Computed values

1. Os2Si3 (Pbcn), +1.5% biaxial strain in the (001) plane: GGA-PBEsol longest center-to-vertex distance in the Os coordination polyhedron 3.096 angstrom, ε$_⊥$ (normal to the (001) plane) -1.040 %
2. tetragonal O$_6$OsTc (P4/mmm, no. 123), at 4 GPa: GGA-PBEsol (remark: doubtful) longest center-to-vertex distance in the Os coordination polyhedron 1.849 angstrom